Computed values

| crystal | space group | system | method | remark | result |
|---|---|---|---|---|---|
| Y-Ru-Zn compound YRuZn2 | I4/mmm | - | HSE | - | average DOS within approximately ±0.2 eV of the Fermi level 0.282 states/eV per atom; Fermi-surface average of v_F 7.821 10⁵ m/s |
| ordered SnS0.5Se0.5Te | P3m1 | - | BEEF-vdW | doubtful: it relaxed to a cell whose proportions differ from the given one's by over 8% | average DOS within approximately ±0.2 eV of the Fermi level 0.331 states/eV per atom |
| MoRh | P4/mmm | - | GGA-PBEsol | - | average DOS within approximately ±0.2 eV of the Fermi level 0.533 states/eV per atom; Fermi-surface average of v_F 7.087 10⁵ m/s; free-carrier plasma energy averaged over all directions 7.515 eV; intraband plasma energy for polarisation parallel to the basal plane 7.702 eV; c-axis unscreened plasma energy 7.125 eV; directionally averaged resistivity–mean free path product 7.032 10⁻¹⁶ Ω m² |
| Nb2V2CN3 | P3m1 | - | GGA-PBEsol | - | average DOS within approximately ±0.2 eV of the Fermi level 0.518 states/eV per atom; arithmetic mean of the Voigt and Reuss shear moduli 213.5 GPa; modulus of elasticity (Hill average) 525.2 GPa; C11 538.0 GPa; C12 202.2 GPa; C13 163.7 GPa |
| Hf2GaSb3 | P-4m2 | - | HSE | - | average DOS within approximately ±0.2 eV of the Fermi level 0.292 states/eV per atom |
| Mg-Ir-Pt-Al compound Mg4IrPtAl2 | P-6m2 | - | r²SCAN | - | average DOS within approximately ±0.2 eV of the Fermi level 0.415 states/eV per atom |
| Sc-Zn-Al compound Sc3ZnAl2 | P4/mmm | ε_biax = +1.5% in the (110) plane | SCAN+rVV10 | - | average DOS within approximately ±0.2 eV of the Fermi level 0.513 states/eV per atom; energy relative to the unstrained structure 3.597 meV atom⁻¹; direction-averaged in-plane stress σ_ip (positive for tension) 2.570 GPa |
| Mg-Cd-Bi compound MgCd2Bi2 | P-3m1 | - | TASK | - | average DOS within approximately ±0.2 eV of the Fermi level 0.094 states/eV per atom |
| Zr2Nb2CO3 | Cmmm | - | HSE | - | average DOS within approximately ±0.2 eV of the Fermi level 0.298 states/eV per atom |
| Hf-Mn-Ga compound Hf2Mn3Ga | R-3m | ε_biax = -0.5% in the (0001) plane | HSE | - | average DOS within approximately ±0.2 eV of the Fermi level 0.457 states/eV per atom; energy relative to the unstrained structure 0.914 meV atom⁻¹; direction-averaged in-plane stress σ_ip (positive for tension) -2.039 GPa |
| TaB (tantalum boride) | Cmcm | uniaxial [001] strain of -0.75% | optB88-vdW | - | average DOS within approximately ±0.2 eV of the Fermi level 0.221 states/eV per atom; Fermi-surface average of v_F 6.332 10⁵ m/s; energy relative to the unstrained structure 0.916 meV atom⁻¹; applied uniaxial stress (σ > 0 for tension) -3.386 GPa |
| Ta2Ge | I4/mmm | on the lattice of Ta2Sn | DFT-LDA | - | average DOS within approximately ±0.2 eV of the Fermi level 0.509 states/eV per atom; Fermi-surface average of v_F 4.944 10⁵ m/s |